compound, system, method, remark, isotropic ¹¹⁹Sn hyperfine coupling a [MHz], axial ¹¹⁹Sn hyperfine coupling b (A∥ = a + 2b) [MHz]
tetragonal rutile O2Sn, "In substitutional on Sn adjacent to an In substitutional on Sn, charge 0, spin 1, about Cs symmetry, nucleus: Sn with 6 O at 2.05 to 2.08 Å, 7.4 Å from the atom with the most spin, mean of 2 alike", HSE, the isotropic part lacks core polarization, 8.92, -0.47